4H-SiC, Mg–C complex (Mg_Si–C_i), 4H polytype, charge +1, spin 1/2, on the quasi-cubic site of Si, about Cs symmetry, nucleus: C with 4 Si at 1.87 to 1.90 Å, 4.27 Å from the atom with the most spin, mean of 2 alike by HSE06 hybrid DFT → ¹³C Fermi contact term a 11.2 MHz, b(¹³C) (where A∥ = a + 2b) 1.71 MHz, atomic spin population (Voronoi partitioning) 0.016 electrons, l = 0 projected spin population in the atom's PAW sphere 0.002 electrons, site-projected net spin of p character (PAW sphere) 0.009 electrons
C (Fd-3m), W on C's site, charge -1, spin 1/2, about D2d symmetry, nucleus: C with 3 C at 1.50 Å and 1 W at 1.86 Å, 1.86 Å from the atom with the most spin, mean of 4 alike by HSE06 hybrid DFT → ¹³C Fermi contact term a -14.4 MHz, b(¹³C) (where A∥ = a + 2b) 0.57 MHz, atomic spin population (Voronoi partitioning) 0.025 electrons, l = 0 projected spin population in the atom's PAW sphere -0.002 electrons, site-projected net spin of p character (PAW sphere) -0.012 electrons